According to r²SCAN+rVV10, a free-standing ZrO2 slab (parent phase: monoclinic P21/c, orientation: (010), cation layers: 2) (clean surface) (remark: not checked against measurements; it may have no barrier to the lower form; only metastable) has a surface energy (mean of both faces) of 2.31 J/m2, an energy relative to the bulk monoclinic (P21/c) phase of 1935.6 meV per cation, an energy above the lowest structure found for this film of 1036 meV per cation and a magnitude of the difference between its faces' vacuum levels of 0.04 eV.

According to PBEsol on r²SCAN+rVV10 geometries, a freestanding (010)-oriented antipolar Pbca Hf0.5Zr0.5O2 thin film with a thickness of 8 cation layers (Miller indices referred to a 10.0 × 5.2 × 5.1 Å cell, alternating Hf and Zr planes, clean surface) (remark: not checked against measurements) has a surface energy (mean of both faces) of 1.70 J/m2, an energy relative to the bulk monoclinic (P21/c) phase of 376.7 meV per cation, an energy of the crystal that it was cut from relative to the bulk monoclinic (P21/c) phase of 40.9 meV per cation and a magnitude of the difference between its faces' vacuum levels of 0.88 eV.

At the LDA on r²SCAN+rVV10 geometries level, a free-standing (001) film of 6 cation layers cut from tetragonal (P42/nmc) HfO2 (indexed on a 3.6 × 3.6 × 5.2 Å cell, with 1 × (O added as a peroxide) on each face per 25 Å² cell) (remark: not checked against measurements; it may have no barrier to the lower form; only metastable) shows a surface energy (mean of both faces, relative to the crystal and free O2 at 0 K) of 1.50 J/m2, an energy relative to the bulk monoclinic (P21/c) phase and free O2 at 0 K of 512.2 meV per cation, an energy change from the bare film (per O added as a peroxide, taking up O2, negative if favorable) of -0.388 eV and a magnitude of the difference between its faces' vacuum levels of 0.10 eV.

According to optB88-vdW//rev-vdW-DF2, a (111)-oriented surface of orthorhombic Rh2Si (space group No. 62) (outer planes as cut: Rh/Rh/Si/Si at depths of 0.0/0.2/0.3/0.5 Å, axes: 5.5 × 3.9 × 7.4 Å) (remark: not checked against measurements) has a surface energy (at mid-range chemical potentials) of 2.38 J/m2.